DFT results

When an indium dopant on a hafnium site (4-fold site) in Hf3N4 (space group I41/amd) (substitution level 1/12) is calculated with PBEsol, the substitution energy E_sub is 5.28 eV.